DFT results

Q: What does PBEsol give for the (110) surface plane of MnAgZn [P4/nmm, #129] (d$_{slab}$ = 7.9 Å)?
A: The γ$_{surf}$ is 1.73 J/m².

Task: estimate the SevenNet-l3i5 (machine-learned potential) result for the (0001) surface plane of TmH$_{3}$ [P6$_{3}$/mmc, #194] (d$_{slab}$ = 12.8 Å).
Answer: γ$_{surf}$ 0.79 J/m²

Task: estimate the HSE06 result for the (100) surface plane of RaPo$_{3}$ [P4/mbm, #127] (d$_{slab}$ = 12.3 Å).
Answer: γ$_{surf}$ 0.22 J/m²

Q: What does HSE06 give for the (110) surface plane of MgAgCuIn [F-43m, #216] (d$_{slab}$ = 4.6 Å) (remark: doubtful: it includes the strain energy of another functional's geometry)?
A: The γ$_{surf}$ is 0.76 J/m².

Q: What does r²SCAN give for the (001) surface plane of BaPdGe [P2$_{1}$3, #198] (d$_{slab}$ = 13.5 Å)?
A: The γ$_{surf}$ is 0.91 J/m².

Task: estimate the LDA result for the (111) surface plane of Sc$_{6}$In$_{2}$N [Fm-3m, #225] (d$_{slab}$ = 20.6 Å) (remark: doubtful: it includes the strain energy of another functional's geometry).
Answer: γ$_{surf}$ 1.45 J/m²

Task: estimate the EAM (force field) result for the (010) surface plane of Co$_{2}$PtNi$_{3}$ [Amm2, #38] (d$_{slab}$ = 3.9 Å) (remark: doubtful: the cell's symmetry or starting geometry may have kept it from a lower structure).
Answer: γ$_{surf}$ 2.44 J/m²

Q: What does PBEsol give for the (100) surface of HfZrAg [P4/nmm] (6.2 Å film)?
A: The γ$_{surf}$ is 1.84 J/m².

Q: What does PET-OMat-S (machine-learned potential) give for the (0001) surface plane of Ba$_{3}$MnN$_{3}$ [P6$_{3}$/m, #176] (d$_{slab}$ = 10.9 Å)?
A: The γ$_{surf}$ is 0.30 J/m².

Task: estimate the HSE06 result for the (010) surface plane of La$_{3}$RuTe [C2/m, #12] (d$_{slab}$ = 6.5 Å) (remark: doubtful: it includes the strain energy of another functional's geometry).
Answer: γ$_{surf}$ 0.83 J/m²

Task: estimate the HSE06 result for the (100) surface of Y4Ru3Ni [I4/mmm] (7.1 Å film) (remark: doubtful: it includes the strain energy of another functional's geometry).
Answer: γ$_{surf}$ 1.69 J/m²

Q: What does PBEsol give for the (100) surface plane of Ga$_{5}$As$_{4}$Sb [I-4, #82] (d$_{slab}$ = 13.6 Å)?
A: The γ$_{surf}$ is 0.90 J/m².

Q: What does PET-OMAD-S (machine-learned potential) give for the (110) surface of Mg3Pb4Se7 [C2/m] (8.0 Å film)?
A: The γ$_{surf}$ is 0.41 J/m².

Q: What does HSE06 give for the (101) surface plane of HfV$_{2}$Ga$_{4}$ [I4/mmm, #139] (d$_{slab}$ = 16.0 Å) (remark: doubtful: it includes the strain energy of another functional's geometry)?
A: The γ$_{surf}$ is 1.64 J/m².

Q: What does rigid-ion Morse (force field) give for the (010) surface plane of SrMg$_{2}$O$_{3}$ [Immm, #71] (d$_{slab}$ = 6.2 Å)?
A: The γ$_{surf}$ is 0.92 J/m².

Task: estimate the r²SCAN result for the (101) surface of Ruddlesden-Popper Sr3Fe2O6 [I4/mmm] (3.7 Å film) (remark: not the ground state).
Answer: γ$_{surf}$ 0.84 J/m²

Task: estimate the PET-OMat-S (machine-learned potential) result for the (100) surface plane of Ge2Rh2U [No. 129] (6.2-Å-thick slab) (remark: not the ground state).
Answer: γ$_{surf}$ 1.30 J/m²

Q: What does PBEsol give for the (001) surface of NiCr2S4 [C2/m] (10.3 Å film)?
A: The γ$_{surf}$ is 1.31 J/m².

Task: estimate the PBEsol result for the (110) surface plane of MnRh$_{5}$In$_{4}$ [P4/mmm, #123] (d$_{slab}$ = 6.7 Å).
Answer: γ$_{surf}$ 1.50 J/m²

Q: What does LDA give for the (001) surface plane of RuPd$_{2}$NiGe$_{2}$ [P4$_{2}$/nmc, #137] (d$_{slab}$ = 6.4 Å) (remark: doubtful: it includes the strain energy of another functional's geometry)?
A: The γ$_{surf}$ is 1.51 J/m².

Q: What does HSE06 give for the (101) surface plane of Zn$_{2}$GeTe$_{4}$ [I-42m, #121] (d$_{slab}$ = 10.6 Å)?
A: The γ$_{surf}$ is 0.22 J/m².

Task: estimate the HSE06 result for the (100) surface plane of InBiO$_{4}$ [Cmmm, #65] (d$_{slab}$ = 10.2 Å) (remark: doubtful: it includes the strain energy of another functional's geometry).
Answer: γ$_{surf}$ 1.72 J/m²

Task: estimate the HSE06 result for the (001) surface plane of MgRhIn$_{2}$ [Cmcm, #63] (d$_{slab}$ = 12.6 Å) (remark: doubtful: it includes the strain energy of another functional's geometry).
Answer: γ$_{surf}$ 1.04 J/m²

Task: estimate the PBEsol result for the (010) surface of Ti2Pt3 [Cmcm] (9.5 Å film).
Answer: γ$_{surf}$ 1.79 J/m²

Task: estimate the BEEF-vdW result for the (10-10) surface plane of ZrTi$_{5}$ [P-62m, #189] (d$_{slab}$ = 4.4 Å) (remark: doubtful: it includes the strain energy of another functional's geometry).
Answer: γ$_{surf}$ 2.02 J/m²

Task: estimate the BEEF-vdW result for the (100) surface plane of Ni$_{7}$Si$_{3}$ [C2/m, #12] (d$_{slab}$ = 17.9 Å) (remark: doubtful: it includes the strain energy of another functional's geometry).
Answer: γ$_{surf}$ 1.93 J/m²

Task: estimate the r2SCAN+SOC result for the (010) surface of NbRu4CuAl4 [Amm2] (8.4 Å film) (remark: doubtful: it includes the strain energy of another functional's geometry).
Answer: γ$_{surf}$ 2.24 J/m²

Q: What does PET-MAD-S 1.6 (machine-learned potential) give for the (001) surface plane of Pt$_{4}$Sn [Imma, #74] (d$_{slab}$ = 7.3 Å)?
A: The γ$_{surf}$ is 1.73 J/m².

Task: estimate the HSE06 result for the (110) surface plane of TiTaMoAl [P4mm, #99] (d$_{slab}$ = 4.6 Å) (remark: doubtful: it includes the strain energy of another functional's geometry).
Answer: γ$_{surf}$ 2.36 J/m²

Task: estimate the HSE06 result for the (010) surface plane of CuGaSTe [Cc, #9] (d$_{slab}$ = 8.0 Å).
Answer: γ$_{surf}$ 0.35 J/m²

Task: estimate the PBEsol result for the (110) surface plane of MnPt$_{2}$Al [P4/mmm, #123] (d$_{slab}$ = 8.0 Å) (remark: not the ground state).
Answer: γ$_{surf}$ 1.86 J/m²

Task: estimate the vdW-DF-C09 result for the (010) surface plane of BaMg$_{5}$Pt$_{2}$ [Immm, #71] (d$_{slab}$ = 12.2 Å) (remark: doubtful: it includes the strain energy of another functional's geometry).
Answer: γ$_{surf}$ 1.02 J/m²